First-principles data

formula & symmetry & method & CIE 1976 lightness & a* & yellowness (b*) & CIELAB chroma \\
\hline
La2Pd9Ga & Cmmm, No. 65 & DFT (r2SCAN) & 81 & 2 & 3 & 3 \\